Computed values

scandium at the Σ5 [001](310) symmetrical tilt grain boundary in fcc copper, GB solute coverage = 1.24 atoms nm⁻²
functional: PBEsol
remark: the same calculation in r2SCAN missed its lab check
segregation energy from its most stable site in bulk Cu (negative if bound) (most stable site): -1.42 eV

Mn diffusion along the coincidence interface of Cu(111) with Si-terminated 3C-SiC(111), 13:9 coincidence cell, rotation angle 13.9°, SiC strained by -1.4% and -1.4%
functional: r2SCAN
remark: this method missed its lab check; an idealized interface
segregation energy from its most stable site in bulk Cu (negative if bound): -0.31 eV